We ran transition-state theory on HSE06-D3(BJ)//r²SCAN+rVV10 on the reaction [C2H2N3]* + HfCl4 → Cl* + [C2H2N3]HfCl3 at a full inhibitor layer of 1,2,4-triazole (bound by triazole + OH* → C2H2N3* + H2O; 3.4 per nm²), less one molecule per cell, on amorphous SiO₂ with 4.1×10¹⁴ OH/cm² (1.45 nm² cell, gas at 10 Pa) (remark: not checked against measurements; one patch of a glass that a learned potential made; the slab has a lower form; with estimated vibrations) and found that its log k (base 10, k in s⁻¹) for the surface reaction from the adsorbed state at 250 °C is -2.5.
We ran transition-state theory on ωB97M-V//r²SCAN+rVV10 on the reaction O-H* + HfCpCl3 → O-HfCl3* + CpH (HfCpCl3 = trichloro(cyclopentadienyl)hafnium) on amorphous Al₂O₃ with 7.2×10¹⁴ OH/cm² (1.11 nm² cell, gas at 10 Pa) (remark: r2SCAN+rVV10 missed its lab check on sticking probabilities; a higher saddle may lie on the way; includes a surface proton's move; one patch of a glass that a learned potential made; other bonds change too; the slab has a lower form; with estimated vibrations) and found that its log k (base 10, k in s⁻¹) for the surface reaction from the adsorbed state at 250 °C is -0.8.
We ran transition-state theory on HSE06-D3(BJ)//r²SCAN+rVV10 on the reaction N-H* + RuCpEt(CO)2 → N-RuEt(CO)2* + CpH (RuCpEt(CO)2 = dicarbonyl(cyclopentadienyl)(ethyl)ruthenium) at a full inhibitor layer of acetic acid (bound by AcOH + NH2* → C2H3O2* + NH3; 4.3 per nm²), less one molecule per cell, on NH₂/NH-terminated amorphous Si₃N₄ (4.3 NH₂/nm², 4.3 NH/nm²) (1.16 nm² cell, gas at 10 Pa) (remark: not checked against measurements; its edge-sharing tetrahedra may be unusually reactive; one patch of a glass that a learned potential made; the slab has a lower form; with estimated vibrations) and found that its log k (base 10, k in s⁻¹) for the surface reaction from the adsorbed state at 250 °C is -11.5.
We ran transition-state theory on rev-vdW-DF2//r²SCAN+rVV10 on the reaction SiMe3(NHSiMe3) → hmds* + H* (by N-H scission; SiMe3(NHSiMe3) = hexamethyldisilazane) on bare copper(111) (0.88 nm² cell, gas at 10 Pa) (remark: this method missed its lab check on sticking probabilities; crowded by its periodic images; with estimated vibrations) and found that its log k (base 10, k in s⁻¹) for the surface reaction from the adsorbed state at 250 °C is -4.9.
We ran transition-state theory on optB88-vdW//r²SCAN+rVV10 on the reaction [C5H4N]* + Hf(NMe2)4 → NMe2* + [C5H4N]Hf(NMe2)3* (Hf(NMe2)4 = tetrakis(dimethylamido)hafnium) at a full inhibitor layer of pyridine (bound by pyridine → C5H4N* + ½ H2; 4.7 per nm²), less one molecule per cell, on bare tungsten(110) (1.48 nm² cell, gas at 10 Pa) (remark: not checked against measurements; from a constrained structure, not a true saddle; the true top may be higher; with estimated vibrations) and found that its log k (base 10, k in s⁻¹) for the surface reaction from the adsorbed state at 250 °C is -6.8.
We ran transition-state theory on optB88-vdW//r²SCAN+rVV10 on the reaction Hf(NMe2)4 → Hf(NMe2)3* + NMe2* (Hf(NMe2)4 = tetrakis(dimethylamido)hafnium) at a full inhibitor layer of HCOOH (bound by HCOOH → CHO2* + ½ H2; 7.6 per nm²), less one molecule per cell, on bare Ru(0001) (1.57 nm² cell, gas at 10 Pa) (remark: not checked against measurements; the inhibitors move aside, over an unknown barrier; with estimated vibrations) and found that its log k (base 10, k in s⁻¹) for the surface reaction from the adsorbed state at 250 °C is -3.7.
We ran transition-state theory on rev-vdW-DF2//r²SCAN+rVV10 on the reaction Ru(dmbd)(CO)3 → Ru(CO)3* + dmbd* (Ru(dmbd)(CO)3 = tricarbonyl(2,3-dimethylbutadiene)ruthenium) at a full inhibitor layer of acetic acid (bound by AcOH → C2H3O2* + ½ H2; 5.6 per nm²) on clean TiN(100) (1.78 nm² cell, gas at 10 Pa) (remark: not checked against measurements; from a constrained structure, not a true saddle; its electronic state is in doubt; with estimated vibrations) and found that its log k (base 10, k in s⁻¹) for the surface reaction from the adsorbed state at 250 °C is -31.2.
We ran transition-state theory on rev-vdW-DF2//r²SCAN+rVV10 on the reaction MoCl5 → MoCl4* + Cl* at a full inhibitor layer of butanethiol (bound by BuSH + OH* → C4H9S* + H2O; 5.7 per nm²) on wurtzite-type CoO(0001) surface with a bridging OH coverage of 5.7 nm⁻² (model of the native oxide of Co) (1.40 nm² cell, gas at 10 Pa) (remark: not checked against measurements; a higher saddle may lie on the way; a surface atom is drawn up, over an unknown barrier; from a constrained structure, not a true saddle; its electronic state is in doubt; the top may be a constrained point on the way into the layer; this method nearly closes the oxide's gap; with estimated vibrations) and found that its log k (base 10, k in s⁻¹) for the surface reaction from the adsorbed state at 400 °C is -4.0.
We ran transition-state theory on ωB97M-V//r²SCAN+rVV10 on the reaction [C4H9S]* + Ru(tmm)(CO)3 → [C4H9S]Ru(tmm)(CO)2* + CO (Ru(tmm)(CO)3 = tricarbonyl(trimethylenemethane)ruthenium) at a full inhibitor layer of butanethiol (bound by BuSH + OH* → C4H9S* + H2O; 3.1 per nm²), less one molecule per cell, on amorphous Ta2O5 with 4.7 OH per nm² (1.27 nm² cell, gas at 10 Pa) (remark: not checked against measurements; an unconfirmed saddle; one patch of a glass that a learned potential made; the slab has a lower form; with estimated vibrations) and found that its log k (base 10, k in s⁻¹) for the surface reaction from the adsorbed state at 250 °C is -6.8.
When the reaction O-[C6H11]* + Ru(EtCp)2 → O-Ru(EtCp)* + [C6H11]EtCp (Ru(EtCp)2 = bis(ethylcyclopentadienyl)ruthenium) at a full inhibitor layer of 3-hexyne (bound by hexyne + H* → C6H11*; 2.5 per nm²) on amorphous HfO2 with 6.7 OH per nm² (1.19 nm² cell, gas at 10 Pa) is calculated with transition-state theory on ωB97M-V//r²SCAN+rVV10 (remark: not checked against measurements; an unconfirmed saddle; one patch of a glass that a learned potential made; with estimated vibrations), the log k (base 10, k in s⁻¹) for the surface reaction from the adsorbed state at 250 °C is -25.3.
We ran transition-state theory on rev-vdW-DF2//r²SCAN+rVV10 on the reaction [C5H7O2]* + Mo(C6H6)2 → [C5H7O2]Mo(C6H6)* + C6H6 at a full inhibitor layer of acetylacetone (enol) (bound by Hacac → C5H7O2* + ½ H2; 3.3 per nm²), less one molecule per cell, on bare Mo(110) (1.54 nm² cell, gas at 10 Pa) (remark: not checked against measurements; from a constrained structure, not a true saddle; the constraint may raise the top; with estimated vibrations) and found that its log k (base 10, k in s⁻¹) for the surface reaction from the adsorbed state at 250 °C is -11.7.
When the reaction Si-H* + aniline → Si-NHPh* + H2 on Si(100)-2×1:H, with a single H on every dimer atom (1.18 nm² cell, gas at 10 Pa) is calculated with transition-state theory on HSE06-D3(BJ)//r²SCAN+rVV10 (remark: r2SCAN+rVV10 missed its lab check on sticking probabilities; a lower path may exist; with estimated vibrations), the log k (base 10, k in s⁻¹) for the surface reaction from the adsorbed state at 250 °C is -4.1.